First-principles data

## MgZn7O8 (space group P3m1), (10-10) surface
DFT-r2SCAN results
depth of the valence band maximum below the vacuum level in semilocal DFT: 6.28 eV
E_vac − E_CBM (semilocal DFT): 4.75 eV

## PdSn3 (space group Cmce)
DFT-r2SCAN results
incompressibility: 73 GPa

## ZnBeTe2 (space group I-42d)
DFT-HSE06 results
calculated smallest valence-to-conduction band separation at the same k-point: 2.86 eV

## BiTiRuO6 (space group P312)
DFT-r2SCAN results
calculated Eg: 0.73 eV